DFT results

rev-vdW-DF2 predicts that potassium tetrabromoplatinate (K2PtBr4) (P4/mmm) has a volume of 33 A^3/atom.
r2SCAN+rVV10 predicts that potassium hexafluorotantalate (KTaF6) (P42/mcm) has a volume of 16 A^3/atom.
r2SCAN gives KYNi3As3O (P4/nmm) a volume of 18 A^3/atom.
r2SCAN+rVV10 gives BeThO3 (P21/m) a volume of 12 A^3/atom.